Computed values

When aluminum gallium arsenide (AlGa2As3) (I-4m2, tetragonal) is calculated with PBEsol, the mean electron effective mass is 0.05 electron masses.